Calculated properties

amorphous Al2O3/bixbyite In2O3(001) interface with one nearby O atom replaced by N, at a depth of 7.2 Å from interface 1 in bixbyite In2O3; DFT-HSE06 (remark: one site in one model; a metastable level; the defect moves or rebonds away from this site; includes a wider rearrangement of the stack; an unsure charge correction; this method missed its lab check); transition level above valence band of bixbyite In2O3 (+4/+3) 1.83 eV